First-principles data

We ran DFT (PBEsol) on Na2AgCl3 [Immm, no. 71] (under biaxial strain of +2% in the (001) plane) and found that its energy relative to the unstrained cell is 2.653 meV/atom and its mean in-plane stress, positive in tension is 0.985 GPa.

When Mg4CdZnO6 [P-3m1, no. 164] (-1.6% uniaxial deformation along [0001]) is calculated with r2SCAN meta-GGA, the mean lattice thermal conductivity at 300 K is 10.56 W/(m K), the lattice thermal conductivity across the c axis at 300 K is 12.20 W/(m K) and the mean lattice thermal conductivity at 300 K with a single isotope of each element is 10.92 W/(m K).

We ran vdW-DF3-opt1 on Sn9C [R3m, no. 160] and found that its energy of formation is 0.37 eV/atom.

When Ca2Mg2Au4AlGa [C222] (-4.5% biaxial strain in the (010) plane) is calculated with r2SCAN meta-GGA, the lattice constant a is 5.656 Å, the lattice constant b is 12.62 Å, the lattice constant c is 5.655 Å, the density is 8.340 g/cm³, the mean distance to the nearest neighbour is 2.738 Å and the shortest distance from Al to its first shell of neighbours is 2.623 Å.